Simulation summary

With r2SCAN, we obtain for a (310)-oriented surface of intermetallic Ta2Ir (space group P42/mnm) a γ_surf of 2.94 J/m2.
Calculations on a (211)-oriented surface of vanadium iron germanide (V2FeGe) (space group P42/mmc) with r2SCAN yield a γ_surf of 2.07 J/m2.
Calculations on the (103) surface of YIrGe2 (space group Immm) with r2SCAN yield a γ_surf of 1.19 J/m2.
Calculations on a (210)-oriented surface of praseodymium erbium silicide (Pr2ErSi2) (space group P4/mbm) with r2SCAN yield a γ_surf of 1.24 J/m2.
With r2SCAN, we obtain for a (1-20)-oriented surface of lanthanum iron tin oxide (La17FeSn6O36) (space group P1) (remark: perhaps lowered by a distortion) a γ_surf of 0.70 J/m2.
With r2SCAN, we obtain for a (110)-oriented surface of δ-Cr (NM calculation) a γ_surf of 3.88 J/m2. Experiment gives Cr (Im-3m) a mean surface energy of 2.3 J/m² (solid-vapor, at the melting point).
With r2SCAN, we obtain for a (110)-oriented surface of Ag3SbO4 (space group P4122) a γ_surf of 0.69 J/m2.
Calculations on the (22-1) surface of Mg8Cd8OTe3Se12 (space group C2) with r2SCAN yield a γ_surf of 0.41 J/m2.
With r2SCAN+rVV10, we obtain for a (20-3)-oriented surface of palladium tin selenide (PdSnSe3) (space group C2/m) a γ_surf of 0.20 J/m2.
With r2SCAN+rVV10, we obtain for a (30-1)-oriented surface of scandium zirconium oxide (Sc3ZrO6) (space group P21/m) a γ_surf of 1.50 J/m2.
Calculations on a (10-12)-oriented surface of SnBaGe3O9 (space group P-6c2) with r2SCAN (remark: may be polar) yield a γ_surf of 1.24 J/m2.
Calculations on a (106)-oriented surface of yttrium nickel aluminum germanide (Y2NiAlGe5) (space group Amm2) (NM calculation) with r2SCAN yield a γ_surf of 1.18 J/m2.
Calculations on the (10-11) surface of CsPrSe2 (space group R-3m) with r2SCAN+rVV10 yield a γ_surf of 0.56 J/m2.
Calculations on the (10-2) surface of Ta3Ni7 (space group P-1) (no spin) with r2SCAN yield a γ_surf of 2.87 J/m2.
Calculations on a (10-2)-oriented surface of cesium iodide (CsI4) (space group P21/c) with r2SCAN+rVV10 yield a γ_surf of 0.17 J/m2.
With r2SCAN, we obtain for a (3-1-21)-oriented surface of Zn2SiO4 (space group R-3) a γ_surf of 1.24 J/m2.
With r2SCAN, we obtain for the (110) surface of BaGa2B2O7 (space group Cmcm) a γ_surf of 0.88 J/m2.
With PBEsol, we obtain for a (331)-oriented surface of Heusler InNi2Mg (NM calculation) a γ_surf of 1.46 J/m2.
Calculations on a (111)-oriented surface of sodium tantalum nitride (NaTaN2) (space group I-42d) with r2SCAN (remark: may be polar) yield a γ_surf of 1.81 J/m2.
Calculations on a (100)-oriented surface of BiAl27Cu9As17Se18 (space group Pmm2) with r2SCAN yield a γ_surf of 0.71 J/m2.
With r2SCAN+rVV10, we obtain for a (001)-oriented surface of potassium tin selenide (K4Sn3Se8) (space group Ccce) a γ_surf of 0.27 J/m2.
Calculations on a (213)-oriented surface of keutschite (Cu2AgAsS4) with r2SCAN (remark: may be polar) yield a γ_surf of 0.38 J/m2.
Calculations on the (10-12) surface of HfBeSi (space group P63/mmc) with r2SCAN yield a γ_surf of 2.07 J/m2.
Calculations on a (130)-oriented surface of zirconium beryllium oxide (Zr3BeO) (space group Cmcm) with r2SCAN yield a γ_surf of 1.74 J/m2.
With r2SCAN, we obtain for a (001)-oriented surface of iron cobalt germanide (Fe3Co4Ge) (space group P4/mmm) a γ_surf of 2.38 J/m2.
Calculations on a (114)-oriented surface of lanthanum rhodium phosphide (La3Rh4P4) (space group Immm) with r2SCAN yield a γ_surf of 1.07 J/m2.
Calculations on a (101)-oriented surface of SnCdAg2Se3S (space group P1) with r2SCAN yield a γ_surf of 0.31 J/m2.
Calculations on a (10-1)-oriented surface of copper mercury cadmium telluride (CuHg3Cd8Te12) (space group P1) with r2SCAN+rVV10 yield a γ_surf of 0.35 J/m2.
Calculations on the (111) surface of Mn4Si7 (space group P-4c2) (no spin) with PBEsol (remark: may be polar) yield a γ_surf of 2.67 J/m2.
With r2SCAN, we obtain for the (20-1) surface of La2Al7 (space group C2/m) a γ_surf of 0.93 J/m2.
Calculations on a (017)-oriented surface of niobium boride (Nb3B4) (space group Immm) with r2SCAN yield a γ_surf of 3.09 J/m2.
Calculations on a (201)-oriented surface of titanium iridium boride (Ti2IrB2) (space group Pnnm) with r2SCAN yield a γ_surf of 2.91 J/m2.